Calculated properties

Q: What does r2SCAN ΔSCF on r2SCAN+rVV10 geometries give for an N atom (in H6NSi3; bonded to 3 Si) of reacted trisilylamine (split into H6NSi3 (on N and Si) and 3 × H (on Si)) on bare β-Si3N4(0001) (coverage 0.67 per nm²) (remark: not checked against measurements; the surface is metastable, as it has a lower form; other products may be lower)?
A: The N 1s core-level shift with respect to N bound to 3 Si atoms in gaseous SiH₃(NSi₂H₆) is 0.22 eV, the N 1s CLS in the initial-state approximation, relative to N bonded to 3 Si in an isolated SiH₃(NSi₂H₆) molecule is 1.63 eV and the final-state contribution to the N 1s core-level shift relative to N bonded to 3 Si in gas-phase SiH₃(NSi₂H₆) is -1.41 eV.